amorphous HfO2 surface at a coverage of 6.7 OH per nm², N atom (in C6H18N3Zr; bonded to 2 C and Zr; one of 3 alike) of the adsorbed product of the step O-H* + Zr(NMe2)4 → O-Zr(NMe2)3* + HNMe2, at a coverage of 0.84/nm² | PBEsol ΔSCF on r²SCAN+rVV10 geometries (remark: not checked against measurements; one small patch, and a learned potential made the glass; the product may have lower forms) | change in N 1s binding energy from that of N bonded to 2 C and Zr in tetrakis(dimethylamino)zirconium vapour: -1.03 eV
clean (0001) surface of β-Si3N4, N atom (bonded to C and W) of intact adsorbed W(NtBu)2(NMe2)2, at a coverage of 0.67/nm² | PBEsol ΔSCF on r²SCAN+rVV10 geometries (remark: not checked against measurements; the surface is metastable, as it has a lower form; partly dissociated, with a bond stretched by over 18%; less sure, as electrons probably drifted into a level that the hole pulls down) | core-level N 1s binding-energy shift (relative to N bonded to C and W in gaseous W(NtBu)2(NMe2)2): 1.19 eV